First-principles data

PBEsol run on Ta2Mo2CN [P-3m1], O substituting for C, 1 in 4 finished: density of states within about 0.4 eV of the Fermi level = 0.597 states/eV per atom
r2SCAN run on Ti₅Ge₃ [#193], iron replacing titanium (8-fold site), 1-in-20 replacement (remark: doubtful) finished: net spin moment of the cell = 3.042 μB
HSE06 run on ordered Cd₀.₈Zn₀.₂S [#44] finished: volume = 24.3 Å³/atom
PBEsol run on Sc₂C₃N₆ [#155] finished: elastic constant C33 = 344.9 GPa, elastic constant C44 = 30.59 GPa, highest zone-centre vibration of the computed cell = 2086 cm⁻¹, Poisson's ratio (Hill average) = 0.346, longitudinal speed of sound in a polycrystal = 7.695 km/s, transverse speed of sound in a polycrystal = 3.734 km/s
PBEsol run on Pd3Sn4 [R-3m], (10-11) surface, 3.7 Å film finished: work function = 4.31 eV
HISS run on (001) CuMg₂As₂O₈ surface [#2], slab thickness = 12.4 Å finished: largest spin moment on one atom = 0.794 μB
HSE06 run on (112̄0) ZnCd₄STe₄ surface [#160], slab thickness = 8.9 Å finished: mean distance to the nearest neighbour = 2.653 Å, distance between the film's outermost nuclei = 7.547 Å, shortest distance between two atoms = 2.478 Å
PBEsol run on In₉Rh₂Ba [#191], mercury replacing indium (10-fold site), 1-in-18 replacement finished: substitution energy = -0.03 eV